Calculated properties

- ligand-exchange pathway from TaH2Br3 + BH3 to TaH3Br2 + BH2Br in the gas phase: collision-limit rate theory on PBE0-D3(BJ)//ωB97X-D3(BJ) (remark: not checked against measurements; no saddle was found, and the real rate may be far lower; the pair may be trapped as a complex) log10 of an upper bound on the rate constant in cm³ molecule⁻¹ s⁻¹ (100 °C, high-pressure limit) -17.1, log10 of an upper bound on the rate constant in cm³ molecule⁻¹ s⁻¹ (200 °C, high-pressure limit) -15.1, log10 of an upper bound on the rate constant in cm³ molecule⁻¹ s⁻¹ (300 °C, high-pressure limit) -13.7, log10 of an upper bound on the rate constant in cm³ molecule⁻¹ s⁻¹ (400 °C, high-pressure limit) -12.8
- (100) HfF4, ligand transfer F* + CH3COOH → CH3COO* + HF, which hands CH3COO to a top Hf atom (originally bonded to 6 F), 1.52 nm² cell: transition-state theory on rev-vdW-DF2//r2SCAN+rVV10 (remark: r2SCAN+rVV10 missed its lab check on barriers; the products lie above the transition state) log10 of the rate of crossing the barrier in s⁻¹ (from the gas at 1 Torr, per free site, 350 °C) 3.7, log10 of the rate constant of crossing the barrier in s⁻¹ (from the adsorbed state, 150 °C) 0.3, log10 of the rate constant of crossing the barrier in s⁻¹ (from the adsorbed state, 250 °C) 2.6, log10 of the rate constant of crossing the barrier in s⁻¹ (from the adsorbed state, 350 °C) 4.2
- reaction Cu(hfac)2* → Cu(CF3C(O)CC(CF3)O)(hfac)* + H* on Al/Cu-terminated η2-CuAl(001) (axes b < c < a), hfac: hexafluoroacetylacetonate: RPBE//rev-vdW-DF2 (remark: this method puts whole depositions too far uphill) reaction energy (each species adsorbed separately) 0.01 eV
- first transition state in the aqueous cleavage of the Si-O bond of Si-OH at a corner of the cage Si4O6, whose other corners bear H (a cluster model of SiO2) by acid hydrolysis with H3O⁺, 3 further explicit waters, etchant at 1 mol/L, associative path; at this point: Si-O forms: B3LYP-D4/C-PCM Si-O distance (bond to the leaving group) 1.614 Å, magnitude of the imaginary frequency 97 cm-1, Si-O distance (forming bond) 2.503 Å, angle between the forming bond and the bond to the leaving group 76 degrees
- surface reaction CH3F_ads → CH3_ads + F_ads on tetragonal MoSi2(110) terminated by both Mo and Si atoms: r2SCAN+rVV10//rev-vdW-DF2 (remark: not checked against measurements) reaction energy (each species adsorbed separately) -1.35 eV
- interstitial H in amorphous InGaZnO4 of low density (5.24 g/cm³): DFT (r2SCAN) (remark: a learned potential made the glass; the activation energy is too high, to judge by measurements) standard deviation over samples of the long-range migration barrier from the deepest site (charge +1) 0.13 eV
- gaseous CH2=NH, name: methanimine: binary-encounter-Bethe (BEB) theory on G0W0 levels//ωB97X-D3(BJ) (remark: not checked against measurements) total electron-impact ionization cross section at 12 eV 0.102 Å², total electron-impact ionization cross section at 15 eV 0.552 Å², total electron-impact ionization cross section at 20 eV 1.51 Å², total electron-impact ionization cross section at 30 eV 3.09 Å², total electron-impact ionization cross section at 50 eV 4.49 Å², total electron-impact ionization cross section at 70 eV 4.85 Å²
- amorphous In-Ga-Zn oxide (In:Ga:Zn = 10:1:1), In atom (bonded to 6 O; 3.30 Å from the defect) at interstitial H (charge -1; as H on metal; nearest metals Zn at 1.8 Å, In at 1.9 Å, In at 2.9 Å, In at 3.3 Å and In at 3.4 Å): LAK on r2SCAN geometries (remark: such values missed their lab check, which had only other elements; a learned potential made the glass; the structure isn't a minimum in HSE06; usually not the lowest form at this charge) quadrupole coupling C_Q of ¹¹⁵In 220 MHz
- cubic Pt (platinum) (Fm-3m), freestanding 0.68 nm (111) film, 3 atomic layers, with 7.5 N atoms/nm² adsorbed in an ordered layer on the top face, 300 K, current along [10-1]: RPBE on rescaled PBEsol geometries (remark: not checked against measurements) ballistic conductance per width (Fermi level shifted by -0.2 eV) 10.3 G₀/nm, ballistic conductance per width (Fermi level shifted by -0.1 eV) 9.77 G₀/nm, ballistic conductance per width (Fermi level shifted by +0.1 eV) 7.58 G₀/nm, ballistic conductance per width (Fermi level shifted by +0.2 eV) 7.33 G₀/nm
- amorphous InGaO_x (In/Ga = 1/2), Ga atom (bonded to 6 O at 1.91 to 2.29 Å), defect-free, quenched sample 3: DFT (r2SCAN) (remark: such values missed their lab check; a learned potential made the glass) quadrupole coupling C_Q of ⁷¹Ga -7.8 MHz, field-gradient asymmetry η 0.49
- N2 on clean β-Si3N4(0001), coverage 0.67 per nm², intact: r2SCAN+rVV10 (remark: the surface is metastable, as it has a lower form) net Bader charge on the adsorbate -0.06 e, vacuum level shift on adsorption -0.34 eV
- solid Cr(C12H15N)(CO)3 (C12H15N has SMILES C=CCN1CC(C)c2ccccc21), molecular crystal, space group P21/c, 4 formula units per primitive cell: r2SCAN-D4//rev-vdW-DF2 (remark: the same calculation in rev-vdW-DF2 missed its lab check on differences between like compounds; a free molecule wasn't fully relaxed) static sublimation energy (no vibrations) 119.3 kJ/mol, sublimation enthalpy at 298 K (estimated as the static energy minus 2RT) 114.3 kJ/mol, D4 dispersion part of the static sublimation energy 65.4 kJ/mol
- amorphous GaZnO_x (Ga/Zn = 1/1), O atom (neighbours Ga at 1.86 Å (which has 4 O), Ga at 1.88 Å (4 O), Zn at 2.04 Å (4 O); 3.5 Å from the defect) at an O vacancy (charge 0; the missing O was bonded to 2 Ga and 1 Zn; nearest metals Ga at 1.2 Å, Ga at 1.7 Å, Zn at 2.7 Å, Ga at 3.1 Å and Zn at 3.3 Å), 1 eV broadening, energy scale calibrated to ZnO's measured peak: r2SCAN with half a core hole (remark: such values missed their lab check; a learned potential made the glass) onset of the O K-edge absorption (where the cross-section reaches 0.25 Mb) 532.75 eV, centroid of the O K-edge absorption (over 528 to 548 eV) 538.74 eV, peak energy of the O K-edge absorption (1st of 3 peaks) 535.3 eV, peak energy of the O K-edge absorption (2nd of 3 peaks) 537.1 eV, peak energy of the O K-edge absorption (3rd of 3 peaks) 540.5 eV
- nitrogen on the oxygen site near the Al2O3/GaN(0001) interface, 4.7 Å into the amorphous Al2O3 from interface 1, the Ga face, (0001), of GaN against Al2O3, at a site bonded to 3 Al: hybrid DFT (HSE06) (remark: one site in one model; the glass itself may hold the carrier; this method missed its lab check) transition level above valence band of GaN (+1/0) 0.18 eV, transition level below conduction band of GaN (+1/0) 3.03 eV, transition level above valence band of amorphous Al2O3 (+1/0) 1.10 eV, transition level below conduction band of amorphous Al2O3 (+1/0) 4.34 eV
- a-SiO2 with 4.1 F/nm², ligand transfer F* + B(CH3)3 → CH3* + BF(CH3)2, which hands CH3 to a top Si atom (originally bonded to 3 O and 1 F), 1.45 nm² cell: RPBE//r2SCAN+rVV10 (remark: r2SCAN+rVV10 missed its lab check on barriers; one patch of a glass that a learned potential made; the surface is metastable, as it has a lower form) activation barrier (from the adsorbed state) 1.78 eV, transition-state energy (relative to the separated reactants) 2.23 eV, reverse barrier (from the adsorbed products) 1.79 eV, overall barrier (largest rise from any state to a later one, desorption included) 2.23 eV
- H-passivated Si(110) surface with one H per top-layer Si, ordered monolayer of the alkene C8H8 (Si-H* + R-CH=CH2 → Si-CH2CH2R*, R = phenyl): r2SCAN+rVV10 on rev-vdW-DF2 geometries (remark: this kind of calculation missed its lab check) packing density with the lowest energy per molecule (out of 3.19 and 4.79) 4.79 molecules/nm²
- elementary step CoH(PF3)4* → Co(PF3)4* + H* on the Si termination of CoSi2(111) at 6.1 nm⁻² Co precoverage, 1.49 nm² cell: harmonic transition-state theory on rev-vdW-DF2 (remark: this method missed its lab check on clean surfaces' barriers; the barrier may be far too high, as the path may not begin at the reactant's lowest pose; the program warned about an electronic state; only an estimate, as no saddle converged; may be too fast, as any rise to the separated fragments isn't counted) log10 of the reaction probability per collision from the gas (300 °C) -0.3
- bare Cu2O (111) substrate, C atom (in C3H7Cl2Si; bonded to 2 H and 2 C) of reacted Si(nPr)Cl3 (split into C3H7Cl2Si (on Cu and O) and Cl (on Cu)), coverage 0.81 per nm²: PBEsol ΔSCF on r2SCAN+rVV10 geometries (remark: its lab check passed, but had no case like this; another termination may be more stable; the surface is metastable, as it has a lower form; includes a rearrangement of the slab; other products may be lower) core-level C 1s binding energy (from the vacuum level of the adsorbate-free surface, calibrated to one measured line) 290.40 eV
- surface reaction Mo(C6H6)2(ads) → Mo(C6H6)(ads) + C6H6(ads) on NH-covered Mo(321) (10.8 NH per nm²), 1.67 nm² cell: harmonic transition-state theory on rev-vdW-DF2 (remark: this method missed its lab check on clean surfaces' barriers; an adsorbed state may be short-lived; it may split as it lands; a lower path may have been missed; may be too fast, as any rise to the separated fragments isn't counted) log10 of the forward rate constant in s⁻¹ (200 °C) 0.7, log10 of the forward rate constant in s⁻¹ (300 °C) 2.7, log10 of the forward rate constant in s⁻¹ (400 °C) 4.1
- zircon-type ZrSiO4, N-on-O substitution (NO), charge +2, spin 1/2, about C1 symmetry, nucleus: Si with 4 O at 1.60 to 1.78 Å, 2.58 Å from the atom with the most spin: hybrid DFT (HSE06) (remark: a lower, rearranged state exists; the isotropic part lacks core polarization) isotropic ²⁹Si hyperfine coupling a -24.2 MHz, axial ²⁹Si hyperfine coupling b (A∥ = a + 2b) -3.56 MHz
- tetragonal CuAl2 (copper dialuminide) (I4/mcm), C16 structure, in shear on (011) along [11-1], other stresses relaxed: RPBE true shear stress (at 21% shear strain) 6.96 GPa, true shear stress (at 22.9% shear strain) 7.09 GPa, true shear stress (at 24.5% shear strain) 7.02 GPa, true shear stress (at 25.4% shear strain) 6.81 GPa, true shear stress (at 26.2% shear strain) 6.51 GPa, true shear stress (at 28% shear strain) 5.67 GPa
- hexagonal AuSn(10-10) surface (P63/mmc), NiAs-type structure, 18.9 Å slab, cut between atomic planes 1.26 Å apart, with Sn outermost on both sides, reconstructed in a cell of 4.36 × 11.21 Å, for the Au atom 1.26 Å below the outermost atom: DFT (r2SCAN) Bader charge -0.90 e, shortest Au-Sn distance 2.738 Å
- amorphous GaZnO_x (Ga/Zn = 5/1), O atom (bonded to 3 Ga; 3.02 Å from the defect) at an O vacancy (charge +2; the missing O was bonded to 3 Ga; nearest metals Ga at 1.8 Å, Ga at 2.0 Å, Ga at 2.4 Å, Ga at 3.2 Å and Ga at 3.2 Å): DFT (r2SCAN) (remark: such values missed their lab check; a learned potential made the glass; the sign means little, as η is near 1) quadrupole coupling C_Q of ¹⁷O 4.71 MHz, field-gradient asymmetry η 0.97
- HfZrO4 (HZO) (Pc), C–La complex (CO–LaHf), polar orthorhombic phase, Hf and Zr in alternate (001) planes, charge +1, at a 4-fold site of O, C1 symmetry, atom: the defect's C, with 2 O, 2 Zr, 1 Hf and 1 La as neighbours: DFT (r2SCAN) single-atom (Einstein) wavenumber (stiffest axis, with all other atoms held) 780 cm-1, single-atom (Einstein) wavenumber (middle axis, with all other atoms held) 657 cm-1, single-atom (Einstein) wavenumber (softest axis, with all other atoms held) 549 cm-1
- bixbyite yttrium oxide, vacancy–vacancy complex (VO–VY), charge 0, spin 1/2, on the Y site with 6 O at a mean 2.28 Å, about C1 symmetry, nucleus: Y with 6 O at 2.21 to 2.36 Å, 2.34 Å from the atom with the most spin: hybrid DFT (HSE06) (remark: this charge is never the stable one; the isotropic part lacks core polarization) isotropic ⁸⁹Y hyperfine coupling a 6.26 MHz, axial ⁸⁹Y hyperfine coupling b (A∥ = a + 2b) 0.17 MHz
- aqueous reaction of water with the WO3 model cluster WO2(OH)-OWO2OH that breaks the W–O bond, 2 further explicit waters, in pure water, hydrolysis: ωB97M-V/SMD//B3LYP-D4 (remark: this method missed its lab check; in ωB97M-V/SMD it lies below a neighboring minimum, so is no barrier from that side; includes the metal's uptake of water; the metal may hold too few waters; forms with a further bridge, which can be much lower, were left out) Gibbs energy of the transition state relative to the separated reactants (W-O breaks, 25 °C) -7.4 kJ/mol
- rock salt Al0.75Sc0.25N with Zn on 8.33% of the cation sites and Ti on 8.33% of the cation sites, stress-free, one quasi-random Al28Sc12Ti4Zn4N48 cell: HSE06 on r2SCAN+rVV10 geometries (remark: the same calculation in r2SCAN+rVV10 missed its lab check) energy relative to the wurtzite phase 122.8 meV per formula unit
- Ge(001)-(2×1), bare except at the reaction site, reaction H* + Br* → HBr(g) (recombinative desorption) at neighbouring atoms of two dimers in one row (Ge-H and Sn-Br), 2.56 nm² cell: r2SCAN+rVV10 zero-point correction to the reaction energy (to the separated products) -0.06 eV
- α-SnO (P4/nmm), interstitial W: DD-RSH-CAM (remark: an unsure finite-size correction; a lower state may be missing; spin-orbit coupling matters here, and is left out; less sure for a partly filled d or f shell; the host's gap may be too wide; this method missed its lab check) transition level above valence band (+1/0) 0.53 eV
- Zn4SeS3 (P-43m), Sn on Zn's site, an ordered alloy: DD-RSH-CAM distance from the Sn atom to its nearest neighbour, S (charge +2) 2.40 Å, displacement of the Sn atom from the lattice site (charge +2) 0.05 Å, distance from the Sn atom to its nearest neighbour, S (charge +1) 2.56 Å, displacement of the Sn atom from the lattice site (charge +1) 0.14 Å, distance from the Sn atom to its nearest neighbour, S (charge 0) 2.64 Å, displacement of the Sn atom from the lattice site (charge 0) 0.59 Å
- Ga2O3 in the amorphous state, O atom (bonded to 3 Ga at 1.81 to 2.09 Å), defect-free, quenched sample 5: HSE06 on r2SCAN geometries (remark: such values missed their lab check; a learned potential made the glass; the sign means little, as η is near 1) quadrupole coupling C_Q of ¹⁷O -5.32 MHz
- bilayer of HfSSe (Se-Hf-S from the bottom) on HfSSe (S-Hf-Se from the bottom) in AbC AcB stacking, sites lettered from the bottom, anions in capitals: DFT (LDA) (remark: not checked against measurements) valence band maximum relative to the vacuum above -5.668 eV, conduction band minimum relative to the vacuum above -5.282 eV